Calculations on La2Ir2Si2C in C2/m with DFT (r2SCAN) yield a d$_{NN}$(Ir–C) of 1.90 Å, a d$_{NN}$(Ir–Si) of 2.42 Å and a d$_{NN}$(La–C) of 2.80 Å.